Simulation summary

[RPBE//rev-vdW-DF2] *CH3C(O)NCH2 → *CH3C(O)NCH + *H over Ru(0001) (remark: not checked against measurements): reaction energy (each species adsorbed separately) = 0.04 eV
[rev-vdW-DF2//r2SCAN+rVV10] clean Mo(110), reaction HBpin → B(pin)* + H* (HBpin = pinacolborane), 1.12 nm² periodic slab model (remark: not checked against measurements): reaction energy (from the separated reactants to the adsorbed products) = -2.00 eV
[r2SCAN+rVV10//rev-vdW-DF2] *SiHF2 → *SiHF + *F over Rh(111) (remark: not checked against measurements; the slab's lower magnetic state isn't used): reaction energy (each species adsorbed separately) = 0.87 eV
[r2SCAN+rVV10] a-SiO2 with an OH site density of 4.1 sites/nm², reaction O-H* + HfCl4 → O-HfCl3* + HCl at a full inhibitor layer of butyl(dimethylamino)dimethylsilane (bound by SiMe2(nBu)(NMe2) + H* → SiC6H15* + C2H7N; 2.1 per nm²), 1.45 nm² periodic slab model (remark: not checked against measurements; one patch of a glass that a learned potential made; the separated products may be too high; the slab has a lower form): reaction energy (from the separated reactants to the separated products) = 0.08 eV